Simulation summary

| Formula | Case | Theory | Remark | log10 D (cm²/s) at 100 °C, E_F at the CBM, with trapping in charge state 0 | log10 D (cm²/s) at 200 °C, E_F at the CBM, with trapping in charge state 0 |
|---|---|---|---|---|---|
| V_O in a-InGaZnO₄ (cooling rate 270 K/ps) | structure 2, 168 atoms per cell | HISS + transition-state theory with r2SCAN prefactors | a learned potential made the glass; not checked against measurements; corrected for the glass's own relaxation | -27.4 | -21.5 |